DFT results

At the an index that was given by hand level, 3R-molybdenum disulphide (R3m) (gap: HSE06, wavelength: 365, period: 100, width: 30, height: 150) (remark: with an index that was given by hand) shows a TM transmittance of the wire-grid polarizer at 365 nm of 58 %, a film refractive index at 365 nm of 4.03 and a film extinction coefficient at 365 nm of 2.50.

According to Boltzmann equation in PET-MAD, on a structure that the potential relaxed and DFT didn't, As2 Cd1 Zn2 (I4_1/acd) (temperature: 300) has an average phonon broadening relative to mode frequency at room temperature from the BTE with a machine-learning force field of 27.01 %.

According to r²SCAN+rVV10, Ag3 P6 Si3 Sn2 (I-43m) has a density of 4.96 g/cc, an energy above the convex hull of competing phases of -57 meV per atom and an atomisation energy per atom of 3.90 eV atom⁻¹.

According to r2SCAN, C6 Hf1 Ta11 (P31m) has an atomic volume of 14.0 Å3/atom.